PBEsol run on defect stannite zinc indium selenide (I-42m, no. 121) finished: total energy with respect to the Aem2 structure = -8.460 meV atom⁻¹